{"compound": "SiSn", "space_group": "Cm, #8", "system": "Ge_Si (site 5 of 5), 1 in 15", "method": "PET-OMAD-S (machine-learned potential)", "substitutional energy [eV]": -0.21}
{"compound": "SnMoS4", "space_group": "Pmmn, #59", "system": "As_S (next to 2 Mo and 1 Sn), 1 in 16", "method": "PET-OMat-S (machine-learned potential)", "remark": "doubtful: it includes the strain energy of another functional's geometry", "substitutional energy [eV]": 0.94}
{"compound": "In2GaP3", "space_group": "I-4m2, #119", "system": "Ge_Ga, under -1% of biaxial strain in the (001) plane (on the ordered crystal's own axes), 1 in 5", "method": "PBEsol", "substitutional energy [eV]": 1.46}
{"compound": "Hf3ZrS7Se", "space_group": "P1, #1", "system": "substitutional vanadium impurity at the Hf site (site 2 of 3), 1 in 6", "method": "PBE+D3(BJ)", "substitutional energy [eV]": 2.94}
{"compound": "Ge3Si5", "space_group": "P1, #1", "system": "B_Si (site 5 of 5), 1 in 20", "method": "optB86b-vdW", "remark": "doubtful: it includes the strain energy of another functional's geometry", "substitutional energy [eV]": 0.65}
{"compound": "LaRu2Si2", "space_group": "I4/mmm, #139", "system": "Ag_Ru, 1 in 10", "method": "PBE", "substitutional energy [eV]": 1.51}
{"compound": "sylvite (KCl)", "system": "Te_Cl, 1 in 16", "method": "PET-OMat-S+D3(BJ) (machine-learned potential)", "substitutional energy [eV]": 3.99}
{"compound": "KO4Br", "space_group": "I41/a, #88", "system": "Ba_K, 1 in 4", "method": "optB88-vdW", "remark": "doubtful: it includes the strain energy of another functional's geometry", "substitutional energy [eV]": -3.03}
{"compound": "HfTiS4", "space_group": "P3m1, #156", "system": "In_Ti, 1 in 4", "method": "r²SCAN+D3(BJ)", "substitutional energy [eV]": 3.74}
{"compound": "LiPt6Cd", "space_group": "P4/mmm, #123", "system": "Ag_Cd, 1 in 4", "method": "PBEsol", "substitutional energy [eV]": 0.82}
{"compound": "TaWO4", "space_group": "Cmmm, #65", "system": "N_O (next to 2 Ta and 1 W), 1 in 16", "method": "PBEsol", "substitutional energy [eV]": 2.46}
{"compound": "Ti5Si3", "space_group": "P63/mcm, #193", "system": "Ge_Si, 1 in 12", "method": "PBEsol", "substitutional energy [eV]": 0.17}
{"compound": "SnMoS2Se2", "space_group": "P3m1, #156", "system": "Sc_Sn, 1 in 4", "method": "PET-OMat-S (machine-learned potential)", "remark": "doubtful: it includes the strain energy of another functional's geometry", "substitutional energy [eV]": -3.83}
{"compound": "Cs2PtI6", "space_group": "Fm-3m", "system": "Fe substituting for Pt, 1 in 4", "method": "r²SCAN+rVV10", "remark": "doubtful: it includes the strain energy of another functional's geometry", "substitutional energy [eV]": 0.25}
{"compound": "SrCaIr3O8", "space_group": "R3m, #160", "system": "F_O (site 3 of 4), 1 in 16", "method": "PBEsol", "substitutional energy [eV]": -0.38}
{"compound": "HfSeS", "space_group": "P3m1, #156", "system": "Al_Hf (site 1 of 2), 1 in 8", "method": "vdW-DF-cx", "remark": "doubtful: it includes the strain energy of another functional's geometry", "substitutional energy [eV]": 2.69}
{"compound": "Pt3Al", "space_group": "I4/mcm, #140", "system": "Sn_Al, 1 in 8", "method": "PET-OMat-S (machine-learned potential)", "substitutional energy [eV]": 1.36}
{"compound": "FeNi3B4", "space_group": "Pm, #6", "system": "Mo_Fe, 1 in 4", "method": "r2SCAN", "remark": "doubtful: it includes the strain energy of another functional's geometry", "substitutional energy [eV]": 0.06}
{"compound": "NbW2MoSe8", "space_group": "Pmm2, #25", "system": "Cl_Se (next to 2 Mo and 1 W), 1 in 16", "method": "MACE-MPA-0 (machine-learned potential)", "remark": "doubtful: it includes the strain energy of another functional's geometry", "substitutional energy [eV]": 0.62}
{"compound": "Sc2InN3", "space_group": "P-3m1, #164", "system": "Zn_In, 1 in 6", "method": "SevenNet-l3i5 (machine-learned potential)", "substitutional energy [eV]": 0.24}
{"compound": "Cd2SeTe", "space_group": "P-4m2, #115", "system": "As_Te, under -2.4% of biaxial strain in the (001) plane, 1 in 8", "method": "optB88-vdW", "remark": "doubtful", "substitutional energy [eV]": 1.16}
{"compound": "BaSrZr2O6", "space_group": "I-42m, #121", "system": "Nb_Zr, 1 in 8", "method": "MACE-MPA-0+D3(BJ) (machine-learned potential)", "substitutional energy [eV]": 2.11}
{"compound": "Bi2FeAlO6", "space_group": "R3, #146", "system": "Ru_Fe, 1 in 4", "method": "PBEsol", "remark": "not the ground state", "substitutional energy [eV]": 1.42}
{"compound": "Hf2CN", "space_group": "P2/m, #10", "system": "S_N (site 1 of 2), 1 in 6", "method": "LDA", "remark": "doubtful: it includes the strain energy of another functional's geometry", "substitutional energy [eV]": 2.87}